Calculated properties

At the r2SCAN+rVV10 level, CsCl-type barium telluride shows a m*_DOS,e of 0.74 m_e, an effective electron mass mn* in the direction of lowest mass of 0.35 m_e, a maximum directional electron effective mass of 0.35 m_e, a splitting between the lowest and next conduction bands at the conduction band minimum of 0.00 eV, a density of states effective mass of holes mdh of 0.90 m_e and a hole effective mass in the lightest direction of 0.33 m_e.